Crystal; Symmetry; System; Functional; Remark; Result
monoclinic HfZrO; P2/m, No. 10; -; MACE-MPA-0 (machine-learned potential); -; volume 15.8 Å³ per atom
(0001)-oriented trigonal Ir₂Pt surface; P3̄m1, No. 164; 13.4 Å film; OFR2; -; work function 5.60 eV
YMoN3; C2/c; -; MN15-L; -; median energy of the optical transitions 5.483 eV
(100)-oriented tetragonal Ti₂Ta₅ surface; I4/mmm, No. 139; 8.2 Å film; BEEF-vdW; -; work function 3.88 eV
(110)-oriented tetragonal Hf₈Al surface; I4/mmm, No. 139; 13.2 Å film; DFT (PBEsol); -; work function 4.21 eV
trigonal MgH₆Cu₃O₆Cl₂; P3̄m1, No. 164; neutral Mg-on-Cu antisite defect, 36-atom cell; PBE0-1/3; doubtful; theoretical widest gap near the Fermi level 5.980 eV
(112̄0)-oriented trigonal PbGeTeO₆ surface; P312, No. 149; 7.7 Å film; DFT (PBEsol); -; electron affinity 4.94 eV
Ti8C4NO3; R-3m; neutral N-on-C antisite (site 2 of 2), 32-atom cell, from the pure elements; r²SCAN+D3(BJ); doubtful: it includes the strain energy of another functional's geometry; defect formation energy -1.68 eV
triclinic Sn₃Ge₃Si; P1, No. 1; neutral Si-site vacancy (site 1 of 2), 42-atom cell, from the pure elements; hybrid DFT (HSE06); doubtful: it includes the strain energy of another functional's geometry; defect formation energy 1.84 eV
tetragonal NaAlSe₂; I4̄2d, No. 122; -; DFT (LDA); -; energy of formation -1.03 eV per atom
Ta14WMo; P4/mmm; neutral H interstitial, 32-atom cell, from the pure elements; DFT (PBEsol); -; defect formation energy -0.47 eV
monoclinic Ta₄BiS₇; C2/m, No. 12; close pair; HSE12s; doubtful: it includes the strain energy of another functional's geometry; interaction energy of the pair (negative for attraction) -0.039 eV